Calculated properties

Crystal & Symmetry & Case & Theory & Remark & Result \\
\hline
N2TiZr & #141 & - & DFT-HSE06 & - & theoretical band gap 0.00 eV \\
BrHHfSe & #160 & sheet, 2L & BEEF-vdW & - & mean electron effective mass 1.36 electron masses \\
Mo2SSe3 & - & Cl substituting for Se (site 2 of 3) in a sheet, sublattice concentration 1/18 & optB88-vdW & doubtful & work function 4.28 eV \\
InMgY & #157 & Cd substituting for Mg, sublattice concentration 1/9 & DFT-PBEsol & - & lattice constant a 7.438 Å; lattice constant c 4.611 Å; mean distance from the doped site to its 12 nearest neighbours 3.246 Å; change in volume per atom -0.400 % \\
BCoRhZn & #4 & - & SG4 & doubtful: it includes the strain energy of another functional's geometry & energy of mixing from Rh2ZnB and Co2ZnB in the Cmcm structure 36.12 meV/atom \\
CN(010) surface & #58 & t_film = 10.6 Å & DFT-HSE06 & doubtful & work function 4.25 eV \\
Ga2Al4As5Sb & R3 & Be substituting for Al (next to 4 As), 1 in 16 & DFT-PBEsol & - & theoretical widest gap near the Fermi level 0.712 eV; theoretical gap between filled and empty levels 0.000 eV \\
Ga2RuSc6(10-10) surface & #189 & t_film = 19.8 Å & BEEF-vdW & - & density of states within about 0.2 eV of the Fermi level 1.331 states/eV per atom \\
Ba2Hg & #139 & - & N12 & - & density of states within about 0.4 eV of the Fermi level 0.995 states/eV per atom \\
NiRhY4(001) surface & #15 & t_film = 10.1 Å & SOGGA & - & density of states within about 0.2 eV of the Fermi level 1.000 states/eV per atom \\
CsMoO3 & P21/m & (110) surface, 8.0 Å film & DFT-PBEsol & - & ionization potential 3.31 eV \\
CNTa4 & #12 & neutral N antisite on the C site, cell size N_atoms = 36 & r2SCAN+SOC & - & density of states within about 0.4 eV of the Fermi level 0.381 states/eV per atom \\
AgAu5Sc6(010) surface & #65 & t_film = 7.2 Å & r2SCAN+SOC & - & work function 3.59 eV \\
Fe3Mn & #123 & Cr substituting for Mn, doped with 25% chromium & PBEsol+DMFT & - & largest lasting moment of a d shell in the paramagnet 1.890 μB; largest instantaneous moment of a d shell 2.645 μB \\
Al2GaP3(110) surface & #20 & t_film = 15.5 Å & DFT-HSE06 & - & theoretical band gap 1.57 eV \\
CsVCl6 & F-43m & - & DFT-r2SCAN & doubtful & hole mass (harmonic mean over directions) 2.382 m_e \\